{"compound": "Mg2Ge2Sb3P", "space_group": "C2", "method": "r²SCAN", "remark": "doubtful", "electron effective mass m* [m_0]": 0.11}
{"compound": "Cd3GeS3Te", "space_group": "Amm2", "method": "HSE", "electron effective mass m* [m_0]": 0.36}
{"compound": "ordered Ge1.5Si1.5N4", "space_group": "C2", "system": "at the lattice parameters of Sn3Si3N8", "method": "r²SCAN", "electron effective mass m* [m_0]": 0.24}
{"compound": "PbBi2S4", "space_group": "Cmcm", "method": "TPSS", "electron effective mass m* [m_0]": 0.19}
{"compound": "MgHgZnS3", "space_group": "P3m1", "method": "GGA-PBEsol", "electron effective mass m* [m_0]": 0.13}
{"compound": "CsKPb2As2", "space_group": "P3m1", "method": "MVS", "electron effective mass m* [m_0]": 0.22}
{"compound": "Sn3Si2GeN8", "space_group": "Cm", "method": "DFT-LDA", "electron effective mass m* [m_0]": 0.32}
{"compound": "C28H12F4N4O2S2", "space_group": "P-1", "system": "under an applied pressure of 1 GPa", "method": "rVV10", "remark": "doubtful: the gap is so narrow that the bands may be inverted", "electron effective mass m* [m_0]": 1.55}
{"compound": "SnZn3S2Se2", "space_group": "Cmm2", "method": "PBEsol+D3(BJ)", "remark": "doubtful: it relaxed to a cell whose proportions differ from the given one's by over 8%", "electron effective mass m* [m_0]": 0.23}
{"compound": "Mg2SiGeP2As2", "space_group": "P1", "system": "P1 order with 58% unlike pairs", "method": "r²SCAN", "electron effective mass m* [m_0]": 0.56}
{"compound": "C10H8N2", "space_group": "P21/c", "system": "+2% axial strain in the [001] direction", "method": "rVV10", "electron effective mass m* [m_0]": 4.35}
{"compound": "Sr3ZnO4", "space_group": "Pm-3m", "method": "r²SCAN", "electron effective mass m* [m_0]": 0.15}